Calculated properties

At the a collision-limit estimate on r²SCAN-D4//PBE0-D3(BJ) with Lindemann falloff level, the gas-phase reaction CH3C(CH2)NH2 → CH2C(CH2)NH2 + H (remark: not checked against measurements) shows a log10 of the upper limit to the rate constant in s⁻¹ at 300 °C in 100 Pa of N2 of -15.6.
According to B2GP-PLYP-D3(BJ)//ωB97X-D3(BJ), the reaction LaO(OH)(g) + e⁻ → La(OH)⁺(g) + O⁻(g) + e⁻ (remark: not checked against measurements) has a thermodynamic threshold energy at 0 K of 11.18 eV.
At the DFT (r2SCAN) level, an O atom (bonded to 1 In and 2 Zn at 1.88 to 2.06 Å) in In-Ga-Zn oxide (amorphous, 1:1:2 metal atomic ratio) (defect-free quenched configuration #3) (remark: such values missed their lab check; a learned potential made the glass) shows a ¹⁷O NMR quadrupolar coupling parameter C_Q of 3.96 MHz and a ηQ of 0.64.
At the rev-vdW-DF2 level, the reaction IrCp(CO)* → Ir(CO)* + (Cp)* on Al/Ir-terminated IrAl(110) (remark: this method missed its lab check) shows an activation energy from the adsorbed reactant of 1.00 eV.